crystal  theory  remark  ΔE for moving the solute from its most stable bulk Cu site to the segregation site (negative = downhill) [eV]
Co diffusion along the Σ17 (410)[001] symmetric tilt grain boundary in fcc Cu  RPBE  the same calculation in r2SCAN missed its lab check  -0.01